Simulation summary

## Sr2SnI6 (space group C2/m), +1.5% biaxial strain in the (001) plane
PET-OMat-S+D3(BJ) (machine-learned potential) results
remark: without LO-TO splitting
ω_max(Γ): 141 cm^-1

## Pt3Cu (space group I4/mmm)
MACE-MPA-0 (machine-learned potential) results
remark: without LO-TO splitting
ω_max(Γ): 179 cm^-1